Calculated properties

According to transition-state theory on r2SCAN+rVV10, the reaction O-[C4H12NSi]* + Hf(MeCp)2Me(OMe) → O-Hf(MeCp)2(OMe)* + [C4H12NSi]Me (Hf(MeCp)2Me(OMe) = methoxo(methyl)bis(methylcyclopentadienyl)hafnium) at a full inhibitor layer of bis(dimethylamino)dimethylsilane (bound by SiMe2(NMe2)2 + H* → SiC4H12N* + C2H7N; 1.7 per nm²), less one molecule per cell, on OH-terminated amorphous HfO2 (6.7 OH nm⁻²) (A = 1.19 nm², P = 10 Pa) (remark: not checked against measurements; an unconfirmed saddle; one patch of a glass that a learned potential made; other bonds change too; with estimated vibrations) has a base-10 logarithm of the Arrhenius A factor for reaction from the adsorbed precursor state in s⁻¹ at 250 °C of 9.8 and a log10(k/s⁻¹) from the adsorbed state at 250 °C of -18.7.
According to transition-state theory on r2SCAN+rVV10, the reaction O-[C4H12NSi]* + MoCp2H2 → O-MoH(C5H5)2* + [C4H12NSi]H (MoCp2H2 = bis(cyclopentadienyl)dihydridomolybdenum) at a full inhibitor layer of bis(dimethylamino)dimethylsilane (bound by SiMe2(NMe2)2 + H* → SiC4H12N* + C2H7N; 2.1 per nm²) on OH-terminated amorphous SiO2 (4.1 OH nm⁻²) (A = 1.45 nm², P = 10 Pa) (remark: not checked against measurements; from a constrained structure, not a true saddle; one patch of a glass that a learned potential made; the slab has a lower form; with estimated vibrations) has a base-10 logarithm of the Arrhenius A factor for reaction from the adsorbed precursor state in s⁻¹ at 250 °C of 12.7 and a log10(k/s⁻¹) from the adsorbed state at 250 °C of -24.9.
At the transition-state theory on r2SCAN+rVV10 level, the reaction [C6H5N]H* + Ta(NMe2)5 → [C6H5N]Ta(NMe2)4* + HNMe2 (Ta(NMe2)5 = pentakis(dimethylamido)tantalum) at a full inhibitor layer of aniline (bound by aniline → C6H6N* + ½ H2; 1.9 per nm²), less one molecule per cell, on clean (0001) facet of Ru (A = 1.57 nm², P = 10 Pa) (remark: not checked against measurements; with estimated vibrations) shows a base-10 logarithm of the Arrhenius A factor for reaction from the adsorbed precursor state in s⁻¹ at 250 °C of 9.0 and a log10(k/s⁻¹) from the adsorbed state at 250 °C of -0.7.
According to transition-state theory on r2SCAN+rVV10, the reaction [C2H2N3]* + Ru(EtCp)2 → EtCp* + [C2H2N3]Ru(EtCp) (Ru(EtCp)2 = bis(ethylcyclopentadienyl)ruthenium) at a full inhibitor layer of 1,2,4-triazole (bound by triazole + NH2* → C2H2N3* + NH3; 3.4 per nm²), less one molecule per cell, on amorphous Si3N4 with 4.3 NH2 and 4.3 NH per nm² (1.16 nm² cell, gas at 10 Pa) (remark: not checked against measurements; from a constrained structure, not a true saddle; its edge-sharing tetrahedra may be unusually reactive; one patch of a glass that a learned potential made; the slab has a lower form; with estimated vibrations) has a base-10 logarithm of the Arrhenius A factor for reaction from the adsorbed precursor state in s⁻¹ at 250 °C of 12.9 and a log10(k/s⁻¹) from the adsorbed state at 250 °C of -41.2.